* aluminium niobate [Cmmm]: DFT-PBE ΔHf -2.78 eV atom⁻¹
* Ca2MoWO8 [I-4]: DFT-r2SCAN (remark: doubtful: it includes the strain energy of another functional's geometry) ΔHf -2.81 eV atom⁻¹
* WMoTe4 [Cm]: DFT (LDA) (remark: doubtful: it includes the strain energy of another functional's geometry) ΔHf -0.20 eV atom⁻¹
* Ti2Ni2SnSi [Pmn2_1]: revPBE (remark: doubtful: it includes the strain energy of another functional's geometry) ΔHf -0.53 eV atom⁻¹
* Pt2GeSi [Pmma]: DFT-PBE ΔHf -0.46 eV atom⁻¹
* Al4P3As [Cm]: DFT-PBE ΔHf -0.59 eV atom⁻¹
* Hg8Se3STe4 [P3m1]: PET-OMat-S (machine-learned potential) ΔHf -0.15 eV atom⁻¹
* AuCuSn8 [C222]: DFT-PBE ΔHf -0.02 eV atom⁻¹